First-principles data

Rb2Ag3Cl5 (C2/m) by r2SCAN+rVV10 -> hole effective mass along the c axis 0.89 m_0, hole eff. mass (b direction) 16 m_0
CdNaO4P (No. 62) by r2SCAN -> hole eff. mass (b direction) 2.9 m_0, a-axis hole effective mass 4.3 m_0, hole effective mass along the c axis 7.2 m_0
Ca2GeSe4 (No. 40) by r2SCAN+rVV10 -> a-axis hole effective mass 0.70 m_0, hole eff. mass (b direction) 1.0 m_0, hole effective mass along the c axis 4.3 m_0
SnC5ONH4SCl (P-1) by r2SCAN+rVV10 -> m* of holes at 10° from the a-axis 1.0 m_0, valence-band hole effective mass at an angle of 13° to the reciprocal axis c* 3.2 m_0, effective mass of holes at 10° to the b-axis 5.4 m_0
BeKSbSe3 (No. 11) by r2SCAN+rVV10 -> hole eff. mass (b direction) 0.63 m_0, effective mass of holes at an angle of 2° to [101] 0.74 m_0, effective mass of holes at an angle of 4° to [10−1] 15 m_0
Co2Mn5O21Sr9 (No. 15) by r2SCAN+U -> effective hole mass along a direction tilted 19° from the c axis 22 m_0, hole effective mass at 19° from the a* axis 41 m_0
AlAsCuO5 (No. 14) by r2SCAN -> hole effective mass along the c axis 6.0 m_0, hole eff. mass (b direction) 46 m_0
Sc2Te3 (Fdd2) by r2SCAN+rVV10 -> hole effective mass along the c axis 0.54 m_0, a-axis hole effective mass 0.72 m_0, hole eff. mass (b direction) 0.96 m_0